Simulation summary

r2SCAN on HSE06 geometries run on wurtzite AlN in P63mc, Li on Al's site next to Sc on Al's site, charge -1, spin 1/2, about Cs symmetry, nucleus: Al with 4 N at 1.88 to 1.91 Å, 2.92 Å from the atom with the most spin (remark: the isotropic part lacks core polarization) finished: isotropic ²⁷Al hyperfine coupling a = 7.13 MHz, axial ²⁷Al hyperfine coupling b (A∥ = a + 2b) = 0.31 MHz